First-principles data

We ran rigid-ion Morse (force field) on Mg₂GeSiO₆ (Cc) (+1.5% shear strain between [100] and [010]) and found that its shear stress is 0.437 GPa.